{"formula": "barium germanate", "sg": "P212121, orthorhombic", "xc": "r2SCAN", "remark": "signs depend on the cell's orientation", "lattice-mediated part of the Pockels coefficient r63 [pm/V]": 0.83, "lattice-mediated part of the Pockels coefficient r52 [pm/V]": 0.33, "lattice-mediated part of the Pockels coefficient r41 [pm/V]": 0.21}
{"formula": "W2MoSe4S2", "sg": "P3m1, trigonal", "xc": "r2SCAN and r2SCAN+rVV10", "remark": "signs depend on the cell's orientation", "lattice-mediated part of the Pockels coefficient r33 [pm/V]": 0.01, "lattice-mediated part of the Pockels coefficient r22 [pm/V]": 0.00, "lattice-mediated part of the Pockels coefficient r51 [pm/V]": -0.03, "lattice-mediated part of the Pockels coefficient r13 [pm/V]": 0.00}